Simulation summary

Within DFT (PBEsol), Pd₃B₂ (space group R3̄c) is found to have an electronic DOS in a window of about ±0.4 eV centered on the Fermi energy of 0.186 states/eV per atom and a maximum zone-centre vibrational frequency of the computational cell of 575.3 cm⁻¹.